First-principles data

SevenNet-l3i5 (machine-learned potential) predicts that In2NiLi3Mg2 (P-4m2) has an isotropic shear modulus μ (Hill approximation) of 16.89 GPa, a modulus of elasticity (Hill average) of 44.61 GPa, a max. Γ phonon freq. (computed cell) of 383.6 cm^-1, an E_mix (ref. MgNi2In and MgLi2In, both Fm-3m) of -15.34 meV atom⁻¹, a Poisson's ratio (Hill) of 0.320 and a longitudinal sound velocity v_l (polycrystalline) of 3.877 km s⁻¹. PET-OMAD-S (machine-learned potential) predicts that CdMg3Te4 (Pm) has an isotropic shear modulus μ (Hill approximation) of 11.71 GPa, a modulus of elasticity (Hill average) of 31.74 GPa, a max. Γ phonon freq. (computed cell) of 262.2 cm^-1, a Poisson's ratio (Hill) of 0.355, a longitudinal sound velocity v_l (polycrystalline) of 3.483 km s⁻¹ and a transverse acoustic velocity v_T in polycrystalline form of 1.650 km s⁻¹.